titanium atom replacing ruthenium at the Σ3 [11̄0](112) symmetric tilt grain boundary in RuAl of CsCl type, A = 0.87 nm² per solute | r2SCAN (remark: not checked against measurements; the host has moments that may be an artifact) | segregation energy from a substitutional site in bulk RuAl (negative if bound) (most stable site): -0.82 eV